Formula, Space group, System, Theory, Remark, Result, expt.
YZrN2, P4/mmm, -, r2SCAN+D3(BJ), -, E_form -2.0 eV per atom, -
TaTiCN, R3m, -, r2SCAN meta-GGA, -, mass density 10.17 g/cc; average nearest-neighbor distance 2.161 angstrom; a 3.081 angstrom; unit-cell parameter c 15.18 angstrom; average distance from the Ta site to its 6 nearest neighbors 2.194 angstrom, -
Rb2KTlCl4, P2/m, -, N12, -, E_form -1.7 eV per atom, -
Cs2CaCd2S4, C2/m, -, BEEF-vdW, -, electron effective mass m* 0.31 m_0, -
ordered MgAl0.5Ga0.5AsO, Pc, -, MACE-MPA-0 (machine-learned potential), -, bulk modulus K 72 GPa, -
TiW2Sb, P42/mmc, -, DFT (PBEsol), -, electrical resistivity at 300 K 29 μΩ-cm, -
Ca2RhCuGa, Imm2, -, PET-OMat-S (machine-learned potential), -, bulk modulus K 60 GPa, -
CaAl3Au4, P4/mmm, in the CaMg3Au4 lattice, HSE06 hybrid DFT, -, calculated energy gap 0.0 eV, -
InAu2Bi, Pm, -, r2SCAN meta-GGA, doubtful: it relaxed to a cell whose proportions differ from the given one's by over 8%, DOS within ~0.2 eV of E_F 0.376 states/eV per atom; average Fermi velocity 9.359 10⁵ m/s, -
Sc2InN3, Immm, ε_biax = -0.8% in the (010) plane, r2SCAN meta-GGA, -, a 3.212 angstrom; b 4.596 angstrom; unit-cell parameter c 9.566 angstrom; mass density 5.803 g/cc; average nearest-neighbor distance 2.234 angstrom; d_min(N–first shell) 2.210 angstrom, -
ordered MgSn0.5Ge0.5O3, R3, -, SevenNet-l3i5 (machine-learned potential), without LO-TO splitting, highest-frequency Γ mode without LO–TO splitting 637 cm^-1, -
Sc6Sn2SiTe3, C2/m, at 2 GPa, vdW-DF3-opt2, -, DOS within ~0.4 eV of E_F 0.316 states/eV per atom, -
rhombohedral perovskite LaAlO3, -, shear strain of +1.5% between the [1-100] and [11-20] directions, r2SCAN0, -, calculated minimum direct band gap 6.282 eV, "unstrained LaAlO3 (perovskite, R-3c): band gap = 5.6 eV"
tetragonal YC2, I4/mmm, ε_biax = -1% in the (001) plane, HISS, -, lowest optical phonon frequency at Γ (imaginary shown as negative) 355.8 cm^-1, -
Sc3S2, R-3m, shear strain of +6.75% between the [11-20] and [0001] directions, HSE06 hybrid DFT, -, calculated energy gap 0.0 eV, -
Sn3Mg3Se5Te, P3m1, -, r2SCAN meta-GGA, doubtful, directionally averaged hole effective mass (harmonic mean) 1.368 m_0, -
Y6CrIn2N3, C2/m, -, SOGGA, -, magnetic moment 0.4 Bohr magnetons per atom, -
Zn2CdTe3, Cmc21, -, HSE06 hybrid DFT, -, calculated energy gap 1.9 eV, -
AlInF4, C2/c, -, SCAN+rVV10, -, calculated energy gap 3.0 eV, -
Sr3Fe2PbO9, P-3m1, -, r2SCAN meta-GGA, doubtful: two programs disagree under PBEsol, unit-cell parameter c 6.916 angstrom; average distance from the Sr site to its 12 nearest neighbors 2.805 angstrom, -
VMnAl2, F-43m, -, HSE06 hybrid DFT, without LO-TO splitting, highest-frequency Γ mode without LO–TO splitting 434 cm^-1, -
Zr3MoPd2Si3, Amm2, -, DFT (PBEsol), without LO-TO splitting, highest-frequency Γ mode without LO–TO splitting 364 cm^-1, -
BaGa4Si3, P4/mmm, -, r2SCAN meta-GGA, -, mean atomic volume 20 Å³ per atom, -
Mg2HgZnTe3S, Cm, -, vdW-DF2, -, mean atomic volume 33 Å³ per atom, -